Task: estimate the mBEEF result for a carbon-on-oxygen substitution (C_O) (site 4 of 5) in monoclinic indium vanadate [C2/m] (site fraction 1/16).
Answer: net spin magnetic moment per cell 2 μB